Calculated properties

r2SCAN meta-GGA predicts that the (010) surface of Fe2Rh2Pt5 (Fmmm) (11.4 Å film) has a mean nearest-neighbour (NN) spacing of 2.627 Å, a slab thickness between the outermost nuclei of 9.345 Å and a shortest interatomic distance d_min of 2.578 Å.
r2SCAN+rVV10+SOC predicts that the (10-11) surface of AuPt₂Sn₄ (R-3m, #166) (11.3 Å thick) (remark: doubtful: it includes the strain energy of another functional's geometry) has a surface formation energy of 0.9 J/m2.
PBEsol+DMFT predicts that orthorhombic lanthanum titanium trioxide has a largest local d moment surviving at long times in the paramagnet of 0.418 Bohr magnetons, a largest equal-time local magnetic moment of any d shell of 1.348 Bohr magnetons and a quasiparticle mass renormalization of 1.791.
HSE06 hybrid DFT predicts that the point defect In_Ga (12-fold site) in Ga₃N₂Y₇ (P2/m, #10) (on 1 of 6 sublattice sites) has a DOS near EF (about ±0.4 eV) of 0.311 states/eV per atom.
PET-OMat-S (machine-learned potential) predicts that the neutral point defect Liᵢ in F₆GaIn₂Na (Fm-3m, #225) (40-atom supercell, referenced to the pure elements) has a defect formation energy of -0.6 eV.
PET-OMat-S (machine-learned potential) predicts that Cd₃HgS₃Se (Amm2, #38) has a VRH shear modulus G of 16.81 GPa, an isotropic Young's modulus in the Voigt–Reuss–Hill (VRH) scheme of 45.32 GPa, a highest Γ-point phonon frequency of the simulation cell of 269.6 1/cm, a formation energy referenced to the Amm2 phases of Cd₃HgS₄ and Cd₃HgSe₄ of 1.015 meV per atom, a Poisson's ratio νH in the Hill approximation of 0.348 and a polycrystalline longitudinal elastic wave velocity vl of 3.645 km/s.
Experimentally, bulk B (phase not stated) has a band gap of 1.5 eV (approximate). HSE06 hybrid DFT gives the (10-11) surface of alpha-rhombohedral boron (8.0 Å thick) a calculated energy gap of 0.0 eV.
HSE06 hybrid DFT gives substitutional vanadium on the Sn site in Ag₂BeS₄Sn (I-4, #82) (on 1 of 4 sublattice sites) (remark: doubtful: it includes the strain energy of another functional's geometry) a substitution energy of -1.3 eV.
DFT (PBEsol) gives the (001) surface of Ca₂NF (calcium nitride fluoride) (Fd-3m, #227) (9.9 Å thick) a surface formation energy of 0.7 J/m2.
HSE06 hybrid DFT predicts that BaHfO₆PbZr (Cm, #8) (remark: doubtful: the cell and its end members may not have kept one structure) has a formation energy referenced to the Imm2 phases of BaPbHf₂O₆ and BaPbZr₂O₆ of -0.216 meV per atom.
N12 gives BaLi₂MnO₈V₂ (P-3, #147) a largest local spin magnetic moment μ_spin of 4.360 Bohr magnetons.
DFT (PBEsol) predicts that Ag₃Ca₃Ga (P-1, #2) has an a of 4.357 Å, a lattice constant b of 5.899 Å and a c of 14.40 Å.
DFT-LDA predicts that Ga substituting for Si (site 1 of 4) in HfW2TiSi4 (Pm) (1 in 16) has a DOS near EF (about ±0.4 eV) of 0.513 states/eV per atom.
r2SCAN meta-GGA gives the point defect Sb_Ca in CaO₄Ti₂ (Cmcm, #63) (on 1 of 6 sublattice sites) an a of 3.096 Å, a lattice constant b of 9.707 Å, a c of 10.09 Å, an average distance from the dopant site to its 6 nearest neighbors of 2.375 Å and a relative change in volume per atom of 1.438 %.
HSE06 hybrid DFT gives Au₂Ni₆Pb₁₁Sn (Pm, #6) (remark: doubtful: it includes the strain energy of another functional's geometry) a formation energy referenced to the R-3m phases of Ni₃AuSn₆ and Ni₃AuPb₆ of 1.388 meV per atom.
r2SCAN+SOC predicts that the (110) surface of AgAlZr (I4mm, #107) (10.7 Å thick) has a surface formation energy of 1.5 J/m2.
HSE06 hybrid DFT gives Mo₂S₁₆TiW₄Zr (Amm2, #38) a calculated energy gap of 0.0 eV.
HSE06 hybrid DFT predicts that the (100) surface of Cu₂Se₃Si (Cmc2₁, #36) (5.7 Å thick) has a surface formation energy of 0.2 J/m2.
r2SCAN+D3(BJ) predicts that the point defect Sc_Ta in TaS₂ (tantalum disulfide) (R-3m, #166) (on 1 of 8 sublattice sites) has a DOS near EF (about ±0.4 eV) of 0.397 states/eV per atom.
DFT-LDA predicts that the point defect Te_I in BiSeI (bismuth selenoiodide) (Pnma, #62) (on 1 of 8 sublattice sites) (remark: doubtful: it includes the strain energy of another functional's geometry) has a substitution energy of 2.0 eV.
DD-r2SCANH gives SSe₃Zn₄ (I-42m, #121) a calculated largest Eg near the Fermi energy of 2.898 eV and a calculated gap between the highest occupied and lowest unoccupied levels of 2.898 eV.
HSE06 hybrid DFT gives a neutral Hf interstitial in Hf3ZrMn2 (P4/mmm) (24-atom cell) a DOS near EF (about ±0.4 eV) of 0.554 states/eV per atom.
r2SCAN meta-GGA gives the point defect Pb_Ge in BaCd₂Ge₂Li₂ (R-3m, #166) (on 1 of 8 sublattice sites) a substitution energy of 0.2 eV.
DFT (PBEsol) predicts that a neutral Zn vacancy (site 1 of 2) in BaSr3Zn2 (C2/m) (36-atom cell, from the pure elements) has a defect formation energy of 0.6 eV.